Calculated properties

r²SCAN gives hexagonal GaNiU in P-62m a formation energy per atom of -0.41 eV/atom.
r2SCAN+D4 gives orthorhombic sulfur dibromide in Aea2 a net magnetization of 0.00 μB/atom.
r²SCAN predicts that orthorhombic ReWB8 in Pmmm has a formation energy per atom of -0.11 eV/atom.
optB86b-vdW gives tetragonal LaTlF6 in P4/mmm a calculated direct band gap of 0.71 eV.
Experimentally, MgAs4 (P41212) has a formation enthalpy of -126 kJ/mol (298 K). r2SCAN+rVV10 predicts that monoclinic MgAs4 in P21/c has a formation energy per atom of -0.30 eV/atom.
r²SCAN gives hexagonal BeNi3Ti2 in P63/mmc a bulk modulus K of 180 GPa.
r²SCAN gives Fe3NiAs4 in P21/m a formation energy per atom of -0.13 eV/atom.
r²SCAN predicts that cubic Co4MnLu in F-43m has a volume per atom of 13.5 Å^3/atom.
r²SCAN gives orthorhombic NiCa2Ge in Cmcm a volume per atom of 21.4 Å^3/atom.
GGA-PBE gives cubic FeCo2S4 in Fd-3m a net magnetization of 0.00 μB/atom.
r2SCANh predicts that orthorhombic Nb2Hf4O13 in Ima2 has a volume per atom of 10.5 Å^3/atom.
As measured, PbS (Fm-3m) has a smallest direct gap of 0.41 eV (rocksalt, 300 K) and a density of 7.6 g/cm³ (rock salt, 300 K). r2SCANh gives B1 lead sulfide a calculated direct band gap of 1.02 eV and a crystallographic density D_x of 7.47 g/cm³.